Calculations on CuAu-ordered AlInAs2 (P-4m2) (+1.6% uniaxial strain along [110]) with DFT-PBEsol yield a mean transverse strain of -0.548 %.
Calculations on WSiC2 (P6_3mc) ([11-20] axis strained uniaxially by +1.5%) with DFT-PBE yield a mean transverse strain of -0.361 %.
Calculations on Mn3Co3Pt2 (P-4m2) ([001] axis strained uniaxially by +1%) with DFT-PBE yield a mean transverse strain of -0.317 %.
Calculations on AuIn2 (R3m) (-1.5% uniaxial strain along [0001]) with DFT-PBE yield a mean transverse strain of 0.939 %.
With DFT-PBEsol, we obtain for Sr2HfTiO6 (P4/mmm) ([110] axis strained uniaxially by +0.5%) a mean transverse strain of -0.099 %.
With DFT-PBEsol, we obtain for Al8BC5 (R-3m) (+0.8% uniaxial strain along [0001]) a mean transverse strain of -0.139 %.
With DFT-PBE, we obtain for HfTa3C2N2 (P3m1) ([0001] axis strained uniaxially by -1.6%) a mean transverse strain of 0.492 %.
With DFT-PBE, we obtain for B2S2Te (I4_1md) ([110] axis strained uniaxially by -1.2%) a mean transverse strain of 0.245 %.
With DFT-PBEsol, we obtain for wurtzite GaSb (P63mc) (-2.4% uniaxial strain along [11-20]) a mean transverse strain of 0.586 %.
Calculations on cristobalite-type BPO4 (I-4) ([110] axis strained uniaxially by -0.5%) with DFT-PBE yield a mean transverse strain of 0.046 %.
With rev-vdW-DF2, we obtain for Mo4SeTe7 (P3m1) (+0.5% uniaxial strain along [1-100]) a mean transverse strain of -0.113 %.
Calculations on GeSi3C3Sn (R3m) ([1-100] axis strained uniaxially by -0.5%) with DFT-PBEsol yield a mean transverse strain of 0.099 %.
Calculations on NiAgCu2 (I-4m2) (-1.2% uniaxial strain along [110]) with DFT-r2SCAN yield a mean transverse strain of 0.425 %.
Calculations on Pb2SeTe (P4mm) (+0.5% uniaxial strain along [001]) with DFT-r2SCAN yield a mean transverse strain of -0.055 %.
With DFT-PBEsol, we obtain for ordered Zr0.25Ti0.75O2 (P-4m2) ([110] axis strained uniaxially by -0.75%) a mean transverse strain of 0.317 %.
With DFT-PBE, we obtain for Ga2ScN3 (P63mc) (+1.6% uniaxial strain along [11-20]) a mean transverse strain of -0.449 %.
With DFT-PBE, we obtain for NiAl3 (R-3m) ([0001] axis strained uniaxially by +1.5%) a mean transverse strain of -0.543 %.
With PBE+D3(BJ), we obtain for ordered In0.75Ga0.25Se (P3m1) ([1-100] axis strained uniaxially by +2%) a mean transverse strain of -0.495 %.
Calculations on MnSe (P6_3/mmc) ([0001] axis strained uniaxially by -0.5%) with DFT-PBEsol yield a mean transverse strain of 0.152 %.
Calculations on Pb3SnSeTe3 (P4/mmm) ([110] axis strained uniaxially by +1%) with DFT-PBEsol yield a mean transverse strain of -0.045 %.
Calculations on HfZrNbN3 (P3m1) (+1.5% uniaxial strain along [0001]) with DFT-PBEsol yield a mean transverse strain of -0.460 %.
Calculations on LuSnPBr (R3m) ([0001] axis strained uniaxially by -1.5%) with rVV10 yield a mean transverse strain of 0.275 %.
With DFT-r2SCAN, we obtain for Zr6CN3 (R3) (+1.5% uniaxial strain along [0001]) a mean transverse strain of -0.350 %.
Calculations on ordered Sc0.6Al0.4N (R-3m) ([0001] axis strained uniaxially by -1.5%) with DFT-PBEsol yield a mean transverse strain of 0.260 %.